## non-crystalline HfO2 carrying 6.7 fluorine atoms per nm² of surface, surface Hf atom (bonded to 4 O and 2 F, and to F of the adsorbate; 3.2 Å below the adsorbate-free surface's top heavy atom) beside intact adsorbed SiF4, at a coverage of 0.84/nm²
HSE06 ΔSCF on r²SCAN+rVV10 geometries results
remark: its lab check passed, but had no case like this; one small patch, and a learned potential made the glass; the surface is metastable, as it has a lower form; its calibration, in a metal, may not carry over; a bond of the surface opens; less sure for a transition metal in a compound
Hf 4f7/2 binding energy (referenced to the vacuum level of the adsorbate-free surface, calibrated to one measured line): 22.93 eV